Computed values

Within revPBE+D3, cubic V$_2$MnO$_4$ (remark: D3 may have made this false) is found to have a calculated VBM–CBM gap of 0.00 eV.